DFT results

crystal	symmetry	case	theory	remark	result
monoclinic Al2 Ba1 Te4(0 1 1)	P2/m	-	r²SCAN+rVV10	-	surface energy 0.44 J/m2
Ag3VO4	I-42m	-	r²SCAN+rVV10	-	magnetic moment 0.00 μB/atom
rhombohedral Ba1 In3 O12 Ta4(0001)	R3̄m	-	r2SCAN meta-GGA	-	surface energy 0.85 J/m2
tetragonal In2 P4 Sn1 Zn1	I4̄2m	-	r2SCAN meta-GGA	-	volume 24.2 Å³/atom
triclinic Al3 O6 Ti1	P1	-	r²SCAN+U	-	formation energy -3.29 eV/atom
monoclinic Gd1 Hg30 Na1 S24 Se8	Cm	-	r²SCAN+rVV10	-	volume 26.4 Å³/atom
orthorhombic Cs2 F1 Rb1 Te1(0 1 1)	Imma	-	r2SCAN meta-GGA	-	surface energy 0.31 J/m2
monoclinic Ba1 Pd1 Pt2(1 0 1̄)	Cm	-	r2SCAN meta-GGA	-	surface energy 1.09 J/m2
tetragonal Ag1 Ga1 Se4 Zn2	I4̄2m	-	HSE06 hybrid DFT	-	calculated least direct gap 1.89 eV
tetragonal Ag1 Al1 Ba1 Mn1 S4	I4̄	-	HSE06 hybrid DFT	-	formation energy -1.34 eV/atom
SiAsH	P3m1	-	r2SCAN meta-GGA	-	bulk modulus 21 GPa
orthorhombic C1 Hf3 O4	Pnma	-	r2SCAN meta-GGA	-	formation energy -2.85 eV/atom
tetragonal Cd3 Cl1 Ga1 S4	I4̄	-	r²SCAN+rVV10	-	volume 24.7 Å³/atom
MnAuF9	P-3	-	r²SCAN+rVV10	the magnetic order is undecided	largest atomic moment 2.25 μB; magnetisation 0.00 T; lead of parallel spins over the best other order -0.3 meV per magnetic atom
Ru2ZrPb	Fm-3m	elements: metals	r2SCAN meta-GGA	-	energy of the cheapest swap of two unlike atoms 1.51 eV
tetragonal N2 Sn1 Sr2 Zn1	P4mm	-	r2SCAN meta-GGA	-	density 5.51 g/cm³; energy above competing phases 43 meV/atom; cohesive energy 3.58 eV/atom; states at Fermi level 0.18 per eV per atom
YMnO3	P63cm	-	r²SCAN+U	-	shear modulus 77 GPa; Young's modulus 200 GPa
rhombohedral Hf1 P2 S6	R3	-	r²SCAN+rVV10	-	volume 23.2 Å³/atom
hexagonal S4 Ti3	P6₃/m	-	r2SCAN meta-GGA	-	bulk modulus 79 GPa
orthorhombic Ge1 Nd1 Ni1	Pnma	-	r2SCAN meta-GGA	-	bulk modulus 84 GPa
cubic As1 Bi12 O20	I23	-	r²SCAN+rVV10	-	volume 16.0 Å³/atom
rhombohedral Ag2 Ni1 O2(011̄5)	R3̄m	slab: large	learned potential, on a structure that it relaxed and DFT didn't	-	adsorption energy of H by a learned potential, on a structure that it relaxed and DFT didn't -1.07 eV; adsorption energy of S by a learned potential, on a structure that it relaxed and DFT didn't 0.37 eV; adsorption energy of H less that of S by a learned potential, on a structure that it relaxed and DFT didn't -1.43 eV
Ca8Gd15AgO32	C2/m	-	HSE06 hybrid DFT	-	calculated band gap 1.93 eV
NbRh4Zn2Ga	P4/mmm	-	r2SCAN meta-GGA	-	magnetic moment 0.00 μB/atom
cubic Al1 Ga1 Ru2(1 1 0)	Fm3̄m	-	r2SCAN meta-GGA	-	work function 4.74 eV
monoclinic Be1 Ga2 N4 Si1	Pc	-	r2SCAN meta-GGA	-	magnetic moment 0.00 μB/atom
trigonal Li1 S6 Ti3(0001)	P3̄m1	-	r2SCAN meta-GGA	-	adsorption energy of H by r2SCAN 0.41 eV
triclinic Bi3 Ge1 Mo1 O12 V1	P1	temperature: 800, phases: crystal	r2SCAN meta-GGA	-	volume of the crystal at 800 K, by ab initio dynamics 13.86 Å³ per atom
B2 LuIr	-	-	r2SCAN meta-GGA	-	root-mean-square Fermi velocity 5.67 10⁵ m/s; plasma frequency along a 3.96 eV; plasma frequency along b 3.96 eV; plasma frequency along c 3.96 eV
K6Li4Ba5Mg5H30	R-3m	-	r2SCAN meta-GGA	-	magnetic moment 0.00 μB/atom
orthorhombic Cl1 In1	Cmcm	-	r²SCAN+rVV10	-	magnetic moment 0.00 μB/atom
rhombohedral N16 O9 W1 Zr15(0001)	R3	-	r2SCAN meta-GGA	-	surface energy 1.43 J/m2